DFT results

monoclinic CdKRbSe4Zn2 (space group Cm, no. 8) by r2SCAN+D4 (remark: doubtful: it includes the strain energy of another functional's geometry) → ΔEf -1.02 eV/atom
tetragonal AgAl3Cu2 (space group P4/mmm, no. 123) by PBEsol (remark: doubtful) → c-axis Drude plasma frequency 7.957 eV, out-of-plane (c-axis) ρλ product 7.751 10⁻¹⁶ Ω m²
SrCaO2 (space group R-3m) by PBEsol → electron band mass 0.53 mₑ
α-silicon nitride by PET-OMAD-S (machine-learned potential) → ΔEf -1.26 eV/atom; vs experiment: formation enthalpy -850.9 kJ/mol (α)
cubic AsAuBa2 (space group Fm-3m, no. 225) by r2SCAN → ΔEf -1.14 eV/atom
Ca2Ni4B4ON (space group Cmmm) by PBEsol → incompressibility 183 GPa
monoclinic Ag2HgSSnTe3 (space group Cm, no. 8), at 6 gigapascals by PBEsol → atomic volume 26.1 Å³ per atom
rhombohedral Ba2In4O9Sr (space group R32, no. 155) by MGGAC → electron band mass 0.30 mₑ
tetragonal CuHf2In (space group P4/mmm, no. 123) by PBEsol → ΔEf -0.16 eV/atom
rhombohedral BeK2P2Rb2 (space group R3m, no. 160) by PBEsol → hole effective mass mh* harmonically averaged over directions 2.020 mₑ, Voigt–Reuss–Hill shear modulus 8.07 GPa, Hill-averaged Young's modulus 21.04 GPa, frequency of the highest optical mode at Γ in the computed cell 853.0 cm^-1, enthalpy of mixing ΔH_mix from the R-3m end members Rb4BeP2 and K4BeP2 5.654 meV atom⁻¹, Voigt-Reuss-Hill Poisson ratio ν_VRH 0.303
tetragonal molybdenum monoarsenide (MoAs) (space group P4/nmm, no. 129) by HSE06 → wavenumber of the lowest-lying optical phonon at the Brillouin zone centre (negative if imaginary) 140.7 cm^-1
tetragonal ordered Ba0.75Ca0.25S (space group P4/mmm, no. 123) by PBEsol → atomic volume 29.7 Å³ per atom